Task: estimate the DFT-r2SCAN result for Li on Al's site in Ti2AlC (P63/mmc) (remark: a structure wasn't relaxed in its final electronic state).
Answer: q$_{Bader}$(Li) 0.83 e, local magnetic moment on Li 0.13 μB, relaxation volume 2.7 Å³, shortest lithium-titanium distance 2.91 Å and shortest lithium-aluminum distance 3.02 Å

Q: What does DFT-r2SCAN give for the In-Li pair (In$_\text{Hf}$–Li$_\text{i}$) in m-HfO$_{2}$ (charge 0, atom: Li with 5 O at 1.86 to 2.11 Å, 1 In at 2.36 Å and 1 Hf at 2.62 Å, part of the defect)?
A: The QTAIM atomic charge of Li in the ground state is 0.83 e.